{"formula": "NiTi₂HfSi₄", "sg": "Pm, monoclinic", "case": "(100) plane strained biaxially by +1.5%, remaining dimensions unchanged", "xc": "DFT (r2SCAN)", "density of states within about 0.2 eV of the Fermi energy [states/eV per atom]": 0.550, "mean in-plane normal stress in the tension-positive convention [GPa]": 4.272}
{"formula": "SbNbP₂Cl₂", "sg": "P6̄m2, hexagonal", "xc": "DFT (LDA)", "density of states within about 0.2 eV of the Fermi energy [states/eV per atom]": 0.519}
{"formula": "MnMg₄O₅", "sg": "I4/mmm, tetragonal", "case": "(001) biaxial strain, ε = -1%", "xc": "DFT-PBEsol", "density of states within about 0.2 eV of the Fermi energy [states/eV per atom]": 0.068, "spin polarisation in the vicinity of the Fermi level [%]": -9.68, "maximum site-projected spin moment [μ_B]": 4.175, "strain energy E_s [meV/atom]": 1.969, "mean in-plane normal stress in the tension-positive convention [GPa]": -3.040}
{"formula": "ordered CdSe₀.₇₅S₀.₂₅", "sg": "Pm3̄m, cubic", "case": "(001) biaxial strain, ε = -1%", "xc": "WC", "remark": "doubtful", "density of states within about 0.2 eV of the Fermi energy [states/eV per atom]": 0.153}
{"formula": "TlLa₃C", "sg": "Pm3̄m, cubic", "xc": "DFT-PBE", "density of states within about 0.2 eV of the Fermi energy [states/eV per atom]": 0.722, "G_VRH [GPa]": 34.86, "E_Hill [GPa]": 86.56, "elastic stiffness c11 [GPa]": 103.3, "elastic stiffness c12 [GPa]": 32.11, "elastic stiffness c44 [GPa]": 34.37}
{"formula": "PtPdGe", "sg": "Amm2, orthorhombic", "case": "sheared by +5.4% between the [010] and [001] axes", "xc": "LAK", "density of states within about 0.2 eV of the Fermi energy [states/eV per atom]": 0.209}
{"formula": "TaFeS₄", "sg": "P6̄m2, hexagonal", "case": "P = 0.5 GPa", "xc": "rev-vdW-DF2", "density of states within about 0.2 eV of the Fermi energy [states/eV per atom]": 0.654, "spin polarisation in the vicinity of the Fermi level [%]": -15.09, "maximum site-projected spin moment [μ_B]": 1.451}
{"formula": "WRuP2", "sg": "Pmn21", "case": "+3% shear strain between [100] and [001]", "xc": "DFT-PBEsol", "density of states within about 0.2 eV of the Fermi energy [states/eV per atom]": 0.610, "strain energy E_s [meV/atom]": 4.513, "σ_shear [GPa]": 3.531}